First-principles data

r²SCAN gives the (11-20) surface of Cd2SeS [R3m] a γ_surf of 0.39 J/m^2. r2SCAN+U gives a (112̄)-oriented surface of CrZnF₅ [No. 15] a γ_surf of 0.58 J/m^2. r²SCAN gives a (102̄)-oriented surface of Sc₃LaTe₆ [No. 11] (remark: perhaps lowered by a distortion) a γ_surf of 0.47 J/m^2. r²SCAN gives a (103)-oriented surface of Al₆PtCa [No. 123] a γ_surf of 1.21 J/m^2.